The (001) surface of B1 aluminum nitride (18.2 Å film) was studied in HSE06@PBE, where its computed band gap equals 4.42 eV. As measured, bulk AlN (hexagonal, P63mc) has a band gap of 6.28 eV (0 K).

CdTl₃InAs₄Se (space group R3m, No. 160) was studied in DFT-PBE, where its volume equals 31.2 Å³/atom.

A neutral cesium vacancy (V_Cs) in cesium silver indium bromide (space group I4/mmm, No. 139) (30-atom cell) was studied in DFT-PBE, where its mean outward shift of the defect site's first shell of neighbours equals 0.073 Å and its largest shift of a host atom equals 0.129 Å.

Within PW91, Zr₂TiN₃ (space group P3̄m1, No. 164) is found to have a density of states within about 0.4 eV of the Fermi level of 0.350 states/eV per atom.

Sc₂Ge₂Te₅ (space group P3̄m1, No. 164) was studied in DFT-HSE06, where its computed widest gap near the Fermi level equals 1.034 eV and its computed gap between filled and empty levels equals 1.034 eV.

Within DFT-PBEsol, Hg₅In₂Te₈ (space group I4̄m2, No. 119) is found to have a lattice constant a of 9.132 Å and a lattice constant c of 12.44 Å.

Within DFT-PBE, the (001) surface of HfTi2V2N5 (space group Immm) (22.4 Å film) is found to have a work function of 2.77 eV.

Within DFT-PBE, the (112̄0) surface of ordered CrAs₀.₅Sb₀.₅ (space group P6̄m2, No. 187) (7.6 Å film) is found to have a density of states within about 0.2 eV of the Fermi level of 0.633 states/eV per atom, a spin polarisation near the Fermi level of 55.48 % and a largest spin moment on one atom of 3.171 μB.

The (010) surface of ordered TaAs₀.₅P₀.₅ (space group Imm2, No. 44) (5.1 Å film) was studied in DFT-PBE, where its mean distance to the nearest neighbour equals 2.503 Å, its distance between the film's outermost nuclei equals 3.681 Å and its shortest distance between two atoms equals 2.442 Å.

Within DFT-r2SCAN, the (11-20) surface of LuF3 (space group P-3m1) (7.7 Å film) is found to have an ionization energy of 8.51 eV.

ordered Sc₀.₅Ga₀.₅N (space group P3m1, No. 156) was studied in PET-MAD-S 1.6 (machine-learned potential), where its energy of formation equals -1.24 eV/atom.

Within DFT-PBEsol, a neutral native oxygen interstitial (Oᵢ) in ordered Cd₀.₅Zn₀.₅O (space group R3m, No. 160) (28-atom cell) is found to have a largest shift of a host atom of 0.871 Å.